r²SCAN+rVV10 gives monoclinic CuBr₂·4H₂O (space group P2₁/c, #14) an average volume per atom of 11.1 Å³/atom.
r2SCAN meta-GGA predicts that rhombohedral La₃Co₇Ni₂ (space group R3̄m, #166) has a D(E_F) of 0.32 per eV per atom.